{"formula": "Be3ZnSe3Te", "sg": "#6", "xc": "GW (G0W0@HSE06)", "calculated bandgap energy [eV]": 2.9}
{"formula": "CsMg4PAs2", "sg": "#123", "xc": "hybrid DFT (HSE06)", "calculated bandgap energy [eV]": 2.0}
{"formula": "PbCdBr2I2", "sg": "#12", "xc": "HSE06+D3(BJ)", "calculated bandgap energy [eV]": 3.3}
{"formula": "ordered AuGaTe0.5Se1.5", "sg": "#5", "xc": "hybrid DFT (HSE06)", "calculated bandgap energy [eV]": 0.8}
{"formula": "HfPdAgCd", "sg": "#216", "xc": "r2SCAN+rVV10", "calculated bandgap energy [eV]": 0.0}
{"formula": "WVN", "sg": "C2/m", "xc": "hybrid DFT (HSE06)", "calculated bandgap energy [eV]": 0.0}
{"formula": "HfRuIrIn", "sg": "#216", "xc": "DFT (LDA)", "calculated bandgap energy [eV]": 0.0}
{"formula": "ordered Cs0.5K1.5AuAs", "sg": "#6", "xc": "DFT (LDA)", "calculated bandgap energy [eV]": 0.8}
{"formula": "zinc blende ZnS", "case": "+1% biaxial strain in (111), no Poisson relaxation", "xc": "hybrid DFT (HSE06)", "calculated bandgap energy [eV]": 3.3, "experiment": "unstrained ZnS (sphalerite, F-43m): band gap 3.6 eV (at Γ)"}
{"formula": "C", "sg": "R-3m", "case": "+3.6% shear strain between [1-100] and [0001]", "xc": "rVV10", "calculated bandgap energy [eV]": 0.0, "experiment": "unstrained C (diamond, Fd-3m): band gap 5.5 eV (300 K)"}
{"formula": "AlBiSe", "sg": "#11", "xc": "HSE06+D3(BJ)", "calculated bandgap energy [eV]": 0.8}
{"formula": "TaWV2C4", "sg": "P2/m", "xc": "OFR2", "calculated bandgap energy [eV]": 0.0}
{"formula": "Ta8Cd", "sg": "#139", "xc": "MS0", "calculated bandgap energy [eV]": 0.0}
{"formula": "SrOs2O6", "sg": "#162", "case": "(0001) biaxial strain, ε = +1.5%", "xc": "hybrid DFT (HSE06)", "calculated bandgap energy [eV]": 0.0}
{"formula": "HfZrTiSe6", "sg": "Cm", "xc": "rev-vdW-DF2", "calculated bandgap energy [eV]": 0.0}
{"formula": "NaIn2I3", "sg": "#71", "case": "-4.5% biaxial strain in (010), no Poisson relaxation", "xc": "hybrid DFT (HSE06)", "calculated bandgap energy [eV]": 1.8}